First-principles data

1. Ag4 As3 Sb1 Sr2 (space group P-4m2): r²SCAN states at Fermi level with spin-orbit coupling 0.25 per eV per atom
2. Ge1 Ni9 Sn2 (space group P4/mmm): r²SCAN states at Fermi level with spin-orbit coupling 0.47 per eV per atom
3. Rb4IO6 (space group R-3c): r²SCAN states at Fermi level with spin-orbit coupling 0.59 per eV per atom
4. Au1 Cr1 Pt2 (space group P4/mmm): r²SCAN states at Fermi level with spin-orbit coupling 0.60 per eV per atom
5. Ca1 O6 Rh1 Sb1 (space group P-31c): r²SCAN states at Fermi level with spin-orbit coupling 0.21 per eV per atom
6. Bi1 Ir1 Sr4 (space group C2/c): r²SCAN states at Fermi level with spin-orbit coupling 0.42 per eV per atom
7. Pt2 Rh1 Ta1 (space group I4/mmm): r²SCAN states at Fermi level with spin-orbit coupling 0.59 per eV per atom, cohesive energy with spin-orbit coupling 6.48 eV/atom
8. FeRhIr4 (space group Pmmm): r²SCAN states at Fermi level with spin-orbit coupling 0.94 per eV per atom, cohesive energy with spin-orbit coupling 5.96 eV/atom
9. Mo2 Rh1 Ta3 (space group P4/mmm): r²SCAN states at Fermi level with spin-orbit coupling 0.61 per eV per atom
10. Ba1 In2 Ir1 (space group Cmcm): r²SCAN states at Fermi level with spin-orbit coupling 0.50 per eV per atom
11. Ba4 Bi3 Cu1 O12 (space group Im-3m): r²SCAN states at Fermi level with spin-orbit coupling 0.11 per eV per atom
12. Hf6IrSn (space group R-3): r²SCAN states at Fermi level with spin-orbit coupling 0.55 per eV per atom
13. Hf2 In1 Mo1 (space group P4/mmm): r²SCAN states at Fermi level with spin-orbit coupling 0.52 per eV per atom
14. Co3 Ir2 Pt2 (space group C2/m): r²SCAN states at Fermi level with spin-orbit coupling 0.90 per eV per atom, cohesive energy with spin-orbit coupling 5.29 eV/atom
15. Au1 Ba2 Pt3 Si4 (space group P-4m2): r²SCAN states at Fermi level with spin-orbit coupling 0.48 per eV per atom
16. Au1 C1 Zr2 (space group Cmcm): r²SCAN states at Fermi level with spin-orbit coupling 0.59 per eV per atom
17. Bi4 In15 Mg1 (space group P4/mmm): r²SCAN+rVV10 states at Fermi level with spin-orbit coupling 0.44 per eV per atom
18. Hf1 Ni1 Pd2 (space group P4/mmm): r²SCAN states at Fermi level with spin-orbit coupling 0.13 per eV per atom
19. Cu1 Ir1 Ni2 O6 (space group R3): r²SCAN+U states at Fermi level with spin-orbit coupling 0.22 per eV per atom
20. Ba3Ca4Au4 (space group Immm): r²SCAN states at Fermi level with spin-orbit coupling 0.79 per eV per atom
21. Fe1 Pd2 Pt5 (space group I4/mmm): r²SCAN states at Fermi level with spin-orbit coupling 0.83 per eV per atom
22. Ca2Pd3Pt (space group R-3m): r²SCAN states at Fermi level with spin-orbit coupling 0.60 per eV per atom
23. Pd2AuAl (space group P4/mmm): r²SCAN states at Fermi level with spin-orbit coupling 0.31 per eV per atom
24. ordered CoTe0.5Se1.5 (space group C2/m): r²SCAN+rVV10 states at Fermi level with spin-orbit coupling 0.49 per eV per atom